{"compound": "AlN (wurtzite), Sr content 25% and Hf content 25% of cation sites", "system": "σ = 0, Al24Sr12Hf12N48 SQS (one configuration), lowest path found for P reversal of 48 f.u., no constraint on the path", "method": "r²SCAN+rVV10", "V_TS per cation [Å³]": 27.50, "ratio of lattice constants c/a at the transition state": 1.556, "calculated bandgap (at the transition state) [eV]": 1.71}
{"compound": "Au(111) clean surface", "system": "reaction H2 → H* + H* (dissociative adsorption), in-plane supercell area 1.16 nm²", "method": "RPBE//r²SCAN+rVV10", "remark": "not checked against measurements", "ΔE_ads before reaction (negative if bound) [eV]": 0.04, "reaction energy relative to the separated reactants [eV]": 0.63}
{"compound": "ZrO2/SiO2 (IL)/Si(001)", "system": "O vacancy (charge 0; 2.2 Å into the amorphous SiO2 from the Si/SiO2 interface at the channel's upper face; nearest its centre are Si at 1.2 Å, Si at 1.4 Å and O at 2.2 Å) in a stack", "method": "PBEsol on HSE06 geometries", "remark": "atoms' shifts narrowly missed their lab check; one small model of the interface", "initial-state contribution to the defect-induced Si 2p binding-energy shift of an atom 1.2 Å from the defect's center [eV]": -0.12, "initial-state contribution to the defect-induced Si 2p binding-energy shift of an atom 1.4 Å from the defect's center [eV]": -0.09, "initial-state contribution to the defect-induced O 1s binding-energy shift of an atom 2.2 Å from the defect's center [eV]": 0.02, "initial-state O 1s core-level shift (CLS) in binding energy due to the defect for a single atom at 2.3 Å from its centre (lower in value of 2 inequivalent sites there) [eV]": 0.01, "mean defect-induced chemical shift of the oxygen 1s binding energy (initial state, 2 atoms, higher-valued of 2 environments at 2.3 Å from the defect centre) [eV]": 0.11, "initial-state contribution to the defect-induced O 1s binding-energy shift of an atom 2.6 Å from the defect's center [eV]": -0.08}
{"compound": "wurtzite AlN", "space_group": "P63mc", "system": "Mg on Al's site next to a vacancy of N, charge -1, spin 1/2, about Cs symmetry, nucleus: Al with 4 N at 1.88 to 1.89 Å, 3.04 Å from the atom with the most spin", "method": "HSE", "remark": "the sign means little, as η is near 1", "aluminum-27 nuclear quadrupole coupling eQV_zz/h [MHz]": -0.82, "quadrupole asymmetry parameter": 0.99}
{"compound": "α-Al2O3", "space_group": "R-3c, no. 167", "system": "carbon-for-aluminum substitution paired with an oxygen vacancy, total magnetic moment 1 μB for q = 0 and 2 μB for q = -1", "method": "HSE", "remark": "it has rearranged away from the named sites; one charge is never the lowest (negative U); the same atoms are lower as another defect; the carrier changes its orbital on the way; one vibration describes it poorly; from an extrapolated curve; such barriers missed their lab check, and real ones can be far lower", "classical electron capture barrier at charge 0 from the configuration coordinate diagram [eV]": 0.08}
{"compound": "CH2CH(CH2)O(ads) → CH2CHCH2(ads) + O(ads) on the Rh(100) surface", "method": "harmonic transition-state theory on RPBE//rev-vdW-DF2", "log10 of the rate constant of the forward reaction in s⁻¹ at 200 °C": 7.6, "log10 of the rate constant of the forward reaction in s⁻¹ at 300 °C": 8.7, "log10 of the rate constant of the forward reaction in s⁻¹ at 400 °C": 9.4, "base-10 logarithm of the per-site reverse rate constant in s⁻¹ at 300 °C and unit coverages": 1.4}
{"compound": "(2×1) Si0.5Ge0.5(100) with one fluorine atom chemisorbed on each atom of the surface dimers", "system": "etch step (*Ge)(*Si)(*SiF)GeF + HF(g) → (*Ge)(*Si)GeF2 + *SiHF (HF breaking the Ge-Si dimer bond), at the Ge initially bonded to F (1.75 Å), Si (2.40 Å), Si (2.47 Å) and Ge (2.44 Å), breaking its 2.47 Å bond, 1.22 nm² cell", "method": "r²SCAN+rVV10", "remark": "its k-points omit Γ, so the gap may be too wide; one random arrangement of the alloy", "energy of the highest occupied state of the initial slab, referenced to vacuum [eV]": -7.05, "slab conduction band minimum (CBM) including surface states, relative to vacuum, before reaction [eV]": -5.64}
{"compound": "amorphous oxide of In and Ga in the atomic ratio 1:5", "system": "Ga atom (bonded to 5 O; 2.62 Å from the defect) at interstitial H (charge +1; as a hydroxyl; nearest metals Ga at 2.4 Å, Ga at 2.5 Å, Ga at 2.6 Å, Ga at 3.0 Å and Ga at 3.4 Å)", "method": "LAK on r²SCAN geometries", "remark": "such values missed their lab check; a learned potential made the glass", "gallium-71 quadrupolar coupling C_Q [MHz]": 12.2}